DFT results

With r²SCAN, we obtain for YAg3 [I4/mmm] a real part of the dielectric function at 633 nm of -4.8 and an imaginary part of the dielectric function at 633 nm of 9.7.
With r²SCAN, we obtain for BaLa2Mg2In2 [R-3m] a real part of the dielectric function at 633 nm of -2.9 and an imaginary part of the dielectric function at 633 nm of 23.